DFT results

compound & system & theory & in-plane lattice constant held at the single-layer value [angstrom] \\
\hline
AbA–BcB–AbA–BaB stacking configuration of 4-layer WS$_{2}$ & atomic planes listed from the bottom, A/B/C for anions and a/b/c for cations & r²SCAN+rVV10 & 3.173 \\